## decomposition of surface-bound CCHCHCHCHC to surface-bound CCHCHCCHC and hydrogen adatom on Ru(101̄1)
rev-vdW-DF2 results
remark: this method missed its lab check
forward activation barrier from the adsorbed reactant: 0.25 eV

## reaction Mo(PhEt)2* → Mo(cyclo[C(CHCH3)CHCHCHCHCH])(PhEt)* + H* on Mo(110) precovered with 0.6 PhEt per nm², 1.75 nm² cell, PhEt: ethylbenzene
rev-vdW-DF2 results
remark: this method missed its lab check on clean surfaces' barriers
forward activation barrier from the adsorbed reactant: 0.18 eV
coverage-induced shift of the transition-state energy from its clean-surface value, both relative to the gas phase: 0.10 eV